LiNa$_{2}$Sb (space group No. 225) | PBE0-1/3 (remark: doubtful: it includes the strain energy of another functional's geometry) | energy of mixing from Li3Sb and Na3Sb in the Fm-3m structure: 118.6 meV/atom